{"compound": "Mn5FeIr2", "space_group": "P4/mmm", "method": "DFT-r2SCAN", "cell volume per atom [Å³ per atom]": 13.6}
{"compound": "Cd4NiO5", "space_group": "C2/m, #12", "method": "r2SCAN+U", "cell volume per atom [Å³ per atom]": 12.2}
{"compound": "Nb2VSe9", "space_group": "P-1, #2", "method": "r2SCAN+rVV10", "cell volume per atom [Å³ per atom]": 21.2}
{"compound": "Hf4S5", "space_group": "Amm2, #38", "system": "no spin", "method": "r2SCAN+rVV10", "cell volume per atom [Å³ per atom]": 18.4}